| Formula | Space group | Case | Functional | Remark | Result |
|---|---|---|---|---|---|
| NiSi2 | - | open step along [11-2] on the (111) surface, fluorite structure, unreconstructed, terrace ending in a whole Si-Ni-Si layer, one layer high, from the vicinal (375) surface with terraces 9.5 Å wide, third lowest-energy edge termination in PBEsol at midway chemical potentials, whose least coordinated atom is Ni with 4 neighbours, with 1 fewer Si atom per period than the crystal and its terraces would have | RPBE on rescaled PBEsol geometries | the same calculation in r2SCAN+rVV10 missed its lab check | step formation energy per period (chemical potentials midway between the pure elements' limits) 951 meV; step formation energy per length (chemical potentials midway between the pure elements' limits) 141.9 meV/Å; step formation energy per period (Ni-rich, at pure Ni's chemical potential) 717 meV; step formation energy per period (Si-rich, at pure Si's chemical potential) 1186 meV |
| TiN | #225 | open step along [11-2] on the Ti-terminated (111) surface, unreconstructed, step height one layer, (7 11 9) vicinal with 13.4 Å terraces, most stable edge termination (PBEsol, chemical potentials midway between pure-element limits), minimum-coordination atom Ti with 3 neighbours, 1 extra N atom per period beyond the crystal and its terraces | RPBE on rescaled PBEsol geometries | the same calculation in r2SCAN+rVV10 missed its lab check; the unreconstructed terrace may be unstable against steps | step formation energy per period (chemical potentials midway between the pure elements' limits) -1012 meV; step formation energy per length (chemical potentials midway between the pure elements' limits) -193.0 meV/Å; step formation energy per period (Ti-rich, at pure Ti's chemical potential) 522 meV; step formation energy per period (N-rich, at pure N's chemical potential) -2546 meV |
| Co | #194 | step edge parallel to [1-210] (vicinal tilt toward (10-10)) between (10-11) terraces, monolayer-high step on the unreconstructed (30-32) vicinal surface, 12.5 Å wide terraces with closely spaced top two planes, edge termination second lowest in PBEsol energy, with 6-fold coordinated Co as its least coordinated atom | DFT (PBEsol) | the same calculation in r2SCAN+rVV10 missed its lab check; depends on the convention for the terraces' area, here their perpendicular projection | step formation energy per period 499 meV; step formation energy per length 203.3 meV/Å |